r2SCAN meta-GGA predicts that Ag$_2$Ga$_5$ (C2/m, #12) has a nearest neighbours (Ga–Ga) of 2.62 Å and a nearest neighbours (Ag–Ga) of 2.65 Å. r2SCAN meta-GGA gives LaFe2Al9 (I41/amd) a magnetic moment of 0.00 μB/atom. r²SCAN+rVV10 predicts that Ba2Pt3AgBi4 (P-4m2) has a reflectance (450 nm) of 45 %, a reflectance (550 nm) of 41 %, a reflectance (633 nm) of 42 % and a reflectance (650 nm) of 44 %. r²SCAN+rVV10 predicts that C$_{15}$H$_{13}$ClN$_2$O$_2$ (Cc, #9) has a nearest neighbours (H–O) of 0.99 Å, a nearest neighbours (H–N) of 1.02 Å, a nearest neighbours (C–H) of 1.08 Å, a nearest neighbours (C–O) of 1.25 Å, a nearest neighbours (C–N) of 1.29 Å and a nearest neighbours (C–C) of 1.38 Å. r²SCAN+rVV10 predicts that Ba$_2$CuBr$_6$ (P2$_1$/c, #14) has a volume of 31.4 Å³/atom. r2SCAN meta-GGA gives LaRu$_2$P$_2$ (I4/mmm, #139) a field gradient Vzz (La) of -5.17 ×10²¹ V/m², a field gradient's asymmetry (La) of 0.00, a quadrupole coupling size (La) of 25.7 MHz, a highest NQR line (La) of 5.52 MHz, a field gradient Vzz (Ru) of 3.54 ×10²¹ V/m² and a field gradient's asymmetry (Ru) of 0.00. r²SCAN+rVV10 gives Li$_2$PaTe$_3$ (C2/m, #12) an electron effective mass of 3.80 m_e. r2SCAN meta-GGA gives Sr$_2$RhIr$_3$Si$_4$ (P-4m2, #115) a states at the Fermi level of 0.42 per eV per atom. r2SCAN meta-GGA gives Pd$_2$AuGe$_4$ (R-3m, #166) a states at the Fermi level of 0.34 per eV per atom. r2SCAN meta-GGA predicts that Tb$_3$CuSiS$_7$ (P6$_3$, #173) has a bulk over shear modulus of 1.92, a longitudinal sound speed of 4.86 km/s, a transverse sound speed of 2.70 km/s, a mean sound speed of 3.00 km/s, a Debye temperature of 329 K and a minimum lattice thermal conductivity of 0.77 W/(m K). r2SCAN meta-GGA gives Ti2CoNiPt2Al2 (P-4m2) a bulk modulus of 191 GPa. r2SCAN meta-GGA predicts that TaAlGe (Fdd2, #43) has an absorption of a small sphere in water (400 to 700 nm) of 11 μm²/μm³ and an absorption of a small sphere in water (700 to 1350 nm) of 5.0 μm²/μm³. r2SCAN meta-GGA predicts that HfNb$_2$Ge$_2$ (P4/mbm, #127) has a mean interband ε2 from 800 to 2500 nm of 41. r²SCAN+rVV10 predicts that CsAg$_3$Cl$_6$ (P1, #1) has a nearest neighbours (Ag–Cl) of 2.42 Å and a nearest neighbours (Cs–Cl) of 3.29 Å. HSE06 hybrid DFT predicts that LiCu2BP2O8(OH)2 (C2/c) has a computed band gap of 4.20 eV. r²SCAN+rVV10 shifted to the HSE06 gap gives SrAgSb (P6$_3$/mmc, #194) a refractive index at long wavelengths of 3.49, an electronic permittivity of 12.2, a refractive index at 589 nm of 4.45, a birefringence at long wavelengths of 0.534, a birefringence at 589 nm of 0.230 and an onset of direct absorption at 1 per μm of 1.02 eV.